DFT results

monoclinic AuAg2Sn4 (space group C2/m, no. 12) ((001) in-plane biaxial strain of +3%) was studied in hybrid DFT (HSE06), where its density of states within about 0.2 eV of the Fermi level equals 0.340 states/eV per atom.